crystal; case; method; remark; work function with the adsorbate [eV]
clean Ru(0001); adsorbed product of the step Ru(EtCp)2 → C14H17Ru* + H* (Ru(EtCp)2 dissociates at a C-H bond of an ethyl's CH3), at a coverage of 0.99/nm²; r2SCAN on r2SCAN+rVV10 geometries; the product may have lower forms; 3.21